## LaYSc2O6 in P4/mmm, No. 123
mBEEF results
heat of formation: -3.5 eV/atom

## HgAlBr4 in P-1, No. 2
r2SCAN+rVV10 results
cell volume per atom: 31 Å3/atom

## MnFe3Ni12 in P4/mmm, No. 123, -0.5% uniaxial strain parallel to [110]
DFT (PBEsol) results
a-axis length: 3.487 Å
unit-cell parameter c: 14.01 Å
crystal density: 9.036 g/cm3
average nearest-neighbor distance: 2.455 Å
shortest Ni–X distance (X in the first shell): 2.449 Å
longest center-to-vertex distance in the Ni coordination polyhedron: 2.496 Å

## W2TiS5Te in Cm, No. 8
vdW-DF2 results
cell volume per atom: 23 Å3/atom

## SrMnZnP in P4/nmm
DFT (PBEsol) results
remark: without LO-TO splitting
highest phonon wavenumber at q = 0 (without LO–TO splitting): 407 cm-1

## AuAlSe2 in I-42d, No. 122
hybrid DFT (HSE06) results
calculated bandgap: 1.2 eV

## Co3Pd5 in P4/mmm, +1.5% biaxial strain in the (001) plane
DFT (r2SCAN) results
cell volume per atom: 14 Å3/atom

## CsNa2VO4 in I-42m, No. 121
DFT (PBEsol) results
heat of formation: -2.1 eV/atom